At the r2SCAN+rVV10 level, the polar Pca2₁ phase of Hf$_{0.5}$Zr$_{0.5}$O$_2$ with 12.5 cat.% Al and 6.25 cat.% Mo (σ = 0, Hf$_{13}$Zr$_{13}$Al$_4$Mo$_2$O$_{64}$ SQS (one configuration), homogeneous P reversal through Pbcm, O anions traversing the metal planes) (remark: not checked against measurements) shows a barrier height for polarization switching of 161.2 meV per formula unit, a total energy change on polarization reversal with the dopant configuration frozen of 3.3 meV per formula unit and a half of the polarisation reversal 2P_s along the c-axis of 82.8 μC/cm². At the PBEsol level, wz-GaN with a cation-site Fe concentration of 4.17% (σ = 0, Ga$_{46}$Fe$_2$N$_{48}$ SQS (one configuration), lowest path found for P reversal of 48 f.u., no constraint on the path) (remark: not checked against measurements) shows a barrier height for polarization switching of 115.5 meV per formula unit. At the HSE06 on r2SCAN+rVV10 geometries level, the polar Pca2₁ phase of ZrO$_2$ with 3.12 cat.% Sr and 3.12 cat.% W (σ = 0, Zr$_{30}$SrWO$_{64}$ SQS (one configuration), homogeneous P reversal through Pbcm, O anions traversing the metal planes) (remark: not checked against measurements) shows a barrier height for polarization switching of 158.2 meV per formula unit. According to r2SCAN, Pca2₁ Hf$_{0.5}$Zr$_{0.5}$O$_2$ (ε = -2% (biaxial), (101) film, Hf$_{16}$Zr$_{16}$O$_{64}$ SQS supercell, uniform P reversal, spacer and polar layers trading places) (remark: not checked against measurements) has a barrier height for polarization switching of 24.8 meV per formula unit and a half of the polarisation reversal 2P_s along the c-axis of 56.2 μC/cm². According to PBEsol, wurtzite AlN with Zn on 16.7% of the cation sites and Zr on 16.7% of the cation sites ((0001) film at 0% biaxial strain, one quasi-random Al32Zn8Zr8N48 cell, uniform polarization reversal through the layered hexagonal structure) (remark: not checked against measurements) has a barrier height for polarization switching of 277.3 meV per formula unit, a total energy change on polarization reversal with the dopant configuration frozen of -7.9 meV per formula unit and a half of the polarisation reversal 2P_s along the c-axis of 117.8 μC/cm². According to r2SCAN+rVV10, the polar Pca2₁ phase of Hf$_{0.5}$Zr$_{0.5}$O$_2$ with 3.12 cat.% Sr and 3.12 cat.% W (zero external stress, one special quasi-random Hf$_{15}$Zr$_{15}$SrWO$_{64}$ cell, domain-wall-free switching with interchange of the spacer and polar layers) (remark: not checked against measurements) has a barrier height for polarization switching of 47.9 meV per formula unit, a total energy change on polarization reversal with the dopant configuration frozen of 0.6 meV per formula unit and a half of the polarisation reversal 2P_s along the c-axis of 52.6 μC/cm². At the HSE06 on r2SCAN+rVV10 geometries level, wurtzite Zn$_{0.67}$Mg$_{0.33}$O in which Na replaces 8.33% of the cations and 4.17% of the O sites are left vacant for charge compensation (no applied stress, one quasirandom Zn$_{28}$Mg$_{16}$Na$_4$O$_{46}$ supercell, single-domain homogeneous reversal by way of the h-BN-type structure) (remark: not checked against measurements) shows a barrier height for polarization switching of 62.2 meV per formula unit. At the r2SCAN+rVV10 level, Hf$_{0.5}$Zr$_{0.5}$O$_2$ (polar orthorhombic Pca2₁) doped with Zn on 3.12% of the cation sublattice and charge-balanced by vacancies on 1.56% of O sites ((111)-oriented film at -2% biaxial strain, single Zr$_{16}$Hf$_{15}$ZnO$_{63}$ special quasirandom structure, lowest unconstrained polarization-switching path found for 32 formula units) (remark: not checked against measurements) shows a barrier height for polarization switching of 27.2 meV per formula unit. According to r2SCAN, the polar Pca2₁ phase of Hf$_{0.5}$Zr$_{0.5}$O$_2$ with 3.12 cat.% Al and 3.12 cat.% P (zero external stress, one special quasi-random Hf$_{15}$Zr$_{15}$AlPO$_{64}$ cell, domain-wall-free switching with interchange of the spacer and polar layers) (remark: not checked against measurements; the band's highest image may be no saddle; another path to the same state is lower) has a barrier height for polarization switching of 57.2 meV per formula unit. According to r2SCAN+rVV10, ZrO$_2$ (polar orthorhombic Pca2₁) doped with Er on 6.25% of the cation sublattice and charge-balanced by vacancies on 1.56% of O sites (film orientation (111), biaxial strain +2%, one Zr$_{30}$Er$_2$O$_{63}$ SQS, switching path: uniform, via tetragonal) (remark: not checked against measurements) has a barrier height for polarization switching of 20.8 meV per formula unit, a total energy change on polarization reversal with the dopant configuration frozen of 9.9 meV per formula unit, a half of the polarisation reversal 2P_s along the c-axis of 42.3 μC/cm² and a P$_s$ (⊥ film plane) of 24.0 μC/cm². At the HSE06 on r2SCAN+rVV10 geometries level, Hf$_{0.5}$Zr$_{0.5}$O$_2$ (polar orthorhombic Pca2₁) doped with Eu on 6.25% of the cation sublattice and charge-balanced by vacancies on 1.56% of O sites (zero external stress, one special quasi-random Hf$_{15}$Zr$_{15}$Eu$_2$O$_{63}$ cell, domain-wall-free switching with interchange of the spacer and polar layers) (remark: not checked against measurements) shows a barrier height for polarization switching of 46.4 meV per formula unit. According to HSE06 on r2SCAN+rVV10 geometries, ZrO$_2$, polar orthorhombic Pca21 structure, O sublattice 1.56% vacant with no charge compensation (biaxially strained (0%) (111) film, Zr$_{32}$O$_{63}$ cell, single-domain reversal with the polar and non-polar spacer layers swapping roles) (remark: not checked against measurements) has a barrier height for polarization switching of 39.7 meV per formula unit. At the PBEsol level, polar orthorhombic (Pca21) ZrO2 with Be on 3.12% of the cation sites and compensating vacancies on 1.56% of the O sites ((111) film at 0% biaxial strain, one quasi-random Zr31BeO63 cell, uniform polarization reversal with the polar and spacer layers swapping roles) (remark: not checked against measurements) shows a barrier height for polarization switching of 24.0 meV per formula unit, a total energy change on polarization reversal with the dopant configuration frozen of -6.3 meV per formula unit and a half of the polarisation reversal 2P_s along the c-axis of 47.3 μC/cm². According to r2SCAN, the polar Pca2₁ phase of HfO$_2$ with 6.25 cat.% Ba and 12.5 cat.% Ta (zero external stress, one special quasi-random Hf$_{26}$Ta$_4$Ba$_2$O$_{64}$ cell, domain-wall-free switching with interchange of the spacer and polar layers) (remark: not checked against measurements) has a barrier height for polarization switching of 25.8 meV per formula unit, a total energy change on polarization reversal with the dopant configuration frozen of -11.4 meV per formula unit and a half of the polarisation reversal 2P_s along the c-axis of 46.2 μC/cm². According to HSE06 on r2SCAN+rVV10 geometries, HfO$_2$ (polar orthorhombic Pca2₁) doped with Mg on 3.12% of the cation sublattice and charge-balanced by vacancies on 1.56% of O sites ((001)-oriented film at +2% biaxial strain, single Hf$_{31}$MgO$_{63}$ special quasirandom structure, lowest unconstrained polarization-switching path found for 32 formula units) (remark: not checked against measurements; the path passes a structure below both polar states; its saddle is one of uniform reversal) has a barrier height for polarization switching of 13.5 meV per formula unit. At the r2SCAN level, HfO$_2$ (polar orthorhombic Pca2₁) doped with Gd on 6.25% of the cation sublattice and charge-balanced by vacancies on 1.56% of O sites ((111)-oriented film at -2% biaxial strain, single Hf$_{30}$Gd$_2$O$_{63}$ special quasirandom structure, lowest unconstrained polarization-switching path found for 32 formula units) (remark: not checked against measurements) shows a barrier height for polarization switching of 39.4 meV per formula unit.